DFT results

RuMo in R-3m / DFT-PBEsol / bulk resistivity at room temperature: 15.1 μΩ·cm
Ta2GaC MAX phase in P63/mmc / DFT-PBEsol / bulk resistivity at room temperature: 18.0 μΩ·cm
Hf2AlNbN4 in I-4m2 / DFT-PBEsol / bulk resistivity at room temperature: 25.8 μΩ·cm
AuAg2In in P3m1 / DFT (r2SCAN) / bulk resistivity at room temperature: 8.2 μΩ·cm
CsCl-type CoGa / DFT-PBEsol / bulk resistivity at room temperature: 7.5 μΩ·cm
LaNi2B2C in I4/mmm / DFT-PBEsol / bulk resistivity at room temperature: 14.8 μΩ·cm
B11 ZrAg in P4/nmm / DFT (r2SCAN) / bulk resistivity at room temperature: 16.2 μΩ·cm
AlCu in P63/mmc / DFT (r2SCAN) / bulk resistivity at room temperature: 7.8 μΩ·cm [measured: AlCu (C2/m): resistivity = 11.4 μΩ cm]
Nb2CIn MAX phase in P63/mmc / DFT-PBEsol / bulk resistivity at room temperature: 20.7 μΩ·cm
fluorite-type CuAl2 in Fm-3m / DFT-PBEsol / bulk resistivity at room temperature: 3.8 μΩ·cm [measured: CuAl2 (θ, body-centred tetragonal, I4/mcm): resistivity = 7 μΩ cm (293 K)]
SrSi2 in R-3m / DFT-PBEsol / bulk resistivity at room temperature: 33.4 μΩ·cm
bcc V, (001) in-plane biaxial strain of +1%, no out-of-plane cell relaxation / DFT (r2SCAN) (remark: doubtful) / bulk resistivity at room temperature: 32.4 μΩ·cm [measured: unstrained V (Im-3m): resistivity = 19.7 μΩ cm (293 K)]
WMoCAl in P3m1 / DFT (r2SCAN) / bulk resistivity at room temperature: 38.1 μΩ·cm
hexagonal close-packed Zn / DFT (r2SCAN) / bulk resistivity at room temperature: 5.5 μΩ·cm [measured: resistivity = 5.99 μΩ cm (hexagonal, 300 K)]
Mo2CGe in P63/mmc / DFT-PBEsol / bulk resistivity at room temperature: 31.5 μΩ·cm
MgAlSi in P4/nmm, on the lattice of NaAlSi / DFT-PBEsol (remark: doubtful) / bulk resistivity at room temperature: 20.2 μΩ·cm